Computed values

- low-density amorphous InGaZnO4 (5.24 g/cm³), H atom (nearest O at 0.967 and 2.61 Å; its O has Zn at 1.95 Å (which has 3 O), Zn at 2.07 Å (4 O), In at 2.58 Å (5 O)) at an O vacancy holding two H (charge +1; as one H on metal and a hydroxyl; the missing O was bonded to 1 In, 1 Ga and 1 Zn; nearest metals Ga at 1.7 Å, Zn at 2.0 Å, Zn at 2.9 Å, In at 3.0 Å and In at 3.6 Å): HSE06 on r2SCAN geometries (remark: a learned potential made the glass) site-projected s spin magnetisation (PAW sphere) 0.000 electrons